{"formula": "Sr3Mn2ScO9", "sg": "No. 164", "xc": "HSE06 hybrid DFT", "highest Mn on-site moment magnitude within atom-centered spheres [μB]": 2.50, "highest O on-site moment magnitude within atom-centered spheres [μB]": 0.22}
{"formula": "Tl4Ni7(PO4)6", "sg": "No. 8", "xc": "HSE06 hybrid DFT", "highest Ni on-site moment magnitude within atom-centered spheres [μB]": 1.74}
{"formula": "CsMnCrF6", "sg": "No. 149", "xc": "HSE06 hybrid DFT", "highest Mn on-site moment magnitude within atom-centered spheres [μB]": 4.29, "highest Cr on-site moment magnitude within atom-centered spheres [μB]": 2.45}
{"formula": "Au3F8", "sg": "P21/c", "xc": "HSE06 hybrid DFT", "highest Au on-site moment magnitude within atom-centered spheres [μB]": 0.62}